First-principles data

Crystal	Space group	Case	Method	Hydrolysis energy (forming NH<sub>3</sub>) [eV per H₂O]
Mg1 N4 Zr3	I4/mmm, No. 139	anion: N	r²SCAN	-1.51